RuB (space group P-6m2), Ir substituting for Ru, 1 in 18 by MACE-MPA-0 (machine-learned potential) => energy of substitution -0.06 eV
MgSc2Ir, thin film exposing the (110) face, ~9 Å thick, indexed on the ordered crystal's axes, outermost Ir replaced by Rh by HSE => vacuum work function 3.68 eV
TaS2 (space group R-3m, rhombohedral) by HSE06+D3(BJ) => DOS near EF (about ±0.4 eV) 0.370 states/eV per atom
NbMoAl6 (space group C2/m, monoclinic), (010) surface, 7.7 Å thin film by HSE => theoretical VBM–CBM gap 0.00 eV
InSbF6 (space group C2/m, monoclinic), Ti incorporated on the In sublattice, 1 in every 4 substituted by HSE (remark: doubtful: it relaxed to a cell whose proportions differ from the given one's by over 8%) => energy of substitution -4.08 eV
FePd3Au (space group C2/c, monoclinic) by GGA-PBEsol => lowest q = 0 optical phonon frequency ν_opt (minus sign if imaginary) 50.60 1/cm
Sc8Ru2ZnCu (space group I4/mmm, tetragonal) by r²SCAN => DOS near EF (about ±0.4 eV) 0.881 states/eV per atom, Sc4RuZn–Sc4RuCu mixing energy (P4/mmm endmembers as reference) 5.566 meV atom⁻¹
InGa3AlSb5 (space group P1, triclinic), neutral Al-on-Ga antisite (site 1 of 3), pure-element reservoirs, 30-atom supercell by LDA (remark: doubtful: it includes the strain energy of another functional's geometry) => energy of formation -0.07 eV
Sr6RhSb2, thin film exposing the (10-10) face, thickness ≈ 8 Å, indices referred to the ordered cell by HSE => theoretical VBM–CBM gap 0.00 eV
Ti4TaRu3Al2 (space group P4mm, tetragonal) by GGA-PBEsol => E_f -0.48 eV atom⁻¹
MoPd12Sn3 (space group P4/mmm, tetragonal), Ga incorporated on the Sn sublattice (site 1 of 2), 1 in every 6 substituted by GGA-PBEsol => DOS near EF (about ±0.4 eV) 0.486 states/eV per atom, electron spin polarization in an energy window around EF 12.48 %, net magnetic moment of the simulation cell (spin only) 1.652 Bohr magnetons, largest single-site spin moment (m_max) 0.629 Bohr magnetons
Sc6Al2N (space group Fm-3m, cubic), neutral interstitial H, simulation box of 36 atoms by optB88-vdW => DOS near EF (about ±0.4 eV) 0.864 states/eV per atom